DFT results

* triclinic Cs2ThH2S4(110) slab (P-1, #2), film thickness 13.1 Å: r²SCAN ionisation energy 4.9 eV
* tetragonal magnesium mercury zinc sulfide Mg2HgZnS4(100) slab (I-42m, #121), film thickness 14.2 Å: HSE06 ionisation energy 6.5 eV
* YFBr2 (Immm), sheet, 4 layers: rVV10 ionisation energy 7.4 eV
* orthorhombic In3As2Sb(110) slab (Cmc21, #36), film thickness 4.3 Å: HSE06 ionisation energy 5.6 eV
* monoclinic AsSe2 (C2/m, #12), two-dimensional (2D) nanosheet, 1L: r2SCAN+rVV10 ionisation energy 5.2 eV
* tin platinum oxide SnPtO4, point defect Ge_Sn in a sheet, with 16.7% germanium: PBEsol ionisation energy 7.3 eV
* Ga4TeSeS2, point defect Sb_Se in a sheet, 1 of 4 replaced: HSE06 (remark: doubtful) ionisation energy 5.9 eV
* cesium bismuth fluoride CsBi2F7, thin (100)-oriented layer, thickness t ≈ 7 Å (ordered-cell indices), H substitution at the outermost F sites: HSE06 ionisation energy 7.4 eV
* hexagonal lithium tantalum oxide LiTaO2(11-20) slab (P63/mmc, #194), film thickness 5.8 Å: TASK ionisation energy 2.3 eV
* monoclinic indium gallium aluminum oxide InGa2AlO6(010) slab (C2/c, #15), film thickness 9.0 Å: r2SCAN+rVV10 ionisation energy 6.9 eV
* NaSrAs (F-43m), (110) surface, 10.1 Å film: PBEsol ionisation energy 3.6 eV
* monoclinic Sc2Bi2Sb2Te9 (Cm, #8), two-dimensional (2D) nanosheet, 1L: r2SCAN+D3(BJ) ionisation energy 5.3 eV
* rhombohedral cadmium(II) sulfide(11-20) slab (R3m, #160), film thickness 4.1 Å: HSE06 ionisation energy 6.7 eV; vs measured: CdS (phase not stated): ionisation energy = 7.26 eV (photothreshold)
* scandium aluminum nitride ScAlN2, thin (001)-oriented layer, ~8 Å slab cut parallel to {100} of the cubic parent structure, with In occupying the outermost Sc sites: PBEsol ionisation energy 3.2 eV
* triclinic titanium palladium sulfide Ti2PdS6 (P-1, #2), two-dimensional (2D) nanosheet, number of layers: 3: r2SCAN+D3(BJ) ionisation energy 5.8 eV
* orthorhombic Mo2SSe3 (Pmc21, #26), two-dimensional (2D) nanosheet, 1L: HSE06+D3 (remark: doubtful) ionisation energy 6.0 eV